DFT results

| Compound | System | Method | Remark | Result |
|---|---|---|---|---|
| rock-salt GaN doped with 20.8 at.% Sc (cation basis) | σ = 0, single SQS configuration, Ga38Sc10N48 | r2SCAN | - | lattice constant a 4.285 Å |
| the gas-phase ligand exchange HfF4 + SiH3N(CH3)2 → Hf(N(CH3)2)F3 + SiH3F | - | collision-limit rate theory on PBE0-D3(BJ)//ωB97X-D3(BJ) | not checked against measurements; no saddle was found, and the real rate may be far lower; a second search found a slower path, over a saddle | log10 of an upper bound on the rate constant in cm³ molecule⁻¹ s⁻¹ (100 °C, high-pressure limit) -12.7; log10 of an upper bound on the rate constant in cm³ molecule⁻¹ s⁻¹ (200 °C, high-pressure limit) -12.0; log10 of an upper bound on the rate constant in cm³ molecule⁻¹ s⁻¹ (300 °C, high-pressure limit) -11.5; log10 of an upper bound on the rate constant in cm³ molecule⁻¹ s⁻¹ (400 °C, high-pressure limit) -11.2 |